Calculated properties

Within DD-r2SCANH, diaspore-type ScO2H is found to have a computed band gap E_g of 7.92 eV.